Calculated properties

When a Co-for-Al substitution in sapphire (alumina) is calculated with DD-RSH-CAM, the Co–O nearest-neighbour bond length for charge +4 is 1.88 Å, the off-centre displacement of the Co atom at charge +4 is 0.15 Å, the Co–O nearest-neighbour bond length for charge +2 is 1.85 Å, the off-centre displacement of the Co atom at charge +2 is 0.14 Å, the Co–O nearest-neighbour bond length for charge 0 is 1.89 Å and the off-centre displacement of the Co atom at charge 0 is 0.02 Å.